DFT results

With r²SCAN, we obtain for (111) cleavage with Pb replacing Si atoms at the fracture plane in Si (Fd$\bar{3}$m, cubic) (1.95 Pb atoms/nm² (1 per 4 primitive surface cells), charge-neutral supercell, cleaved between atomic layers 2.36 Å apart) (remark: not checked against measurements; may depend on the slab's thickness; less certain, as the guest may lift the face's reconstruction) a segregation energy per Pb atom from the bulk to the relaxed fracture surface (negative for an embrittler) of -1.48 eV, a relative change in relaxed work of separation with respect to the pure crystal of -15.3 % and a relaxed W$_{sep}$ (total for the two surfaces) of 2.57 J m⁻².